Calculated properties

[LAK on r²SCAN geometries] amorphous InGaZnO4 (cooled at 270 K/ps), O atom (bonded to 1 In and 3 Zn at 1.93 to 2.16 Å), defect-free, quenched sample 1 (remark: such values missed their lab check; a learned potential made the glass): ¹⁷O quadrupole coupling constant (C_Q) = -0.98 MHz